Simulation summary

According to r2SCAN, SrCaRh₂In₄ (space group Amm2, No. 38) has a states at the Fermi level per eV per atom of its element (Sr 4d) of 0.31, a states at the Fermi level per eV per atom of its element (Ca 3d) of 0.26, a states at the Fermi level per eV per atom of its element (Rh 4d) of 0.48, a states at the Fermi level per eV per atom of its element (In 5s) of 0.049 and a states at the Fermi level per eV per atom of its element (In 5p) of 0.43.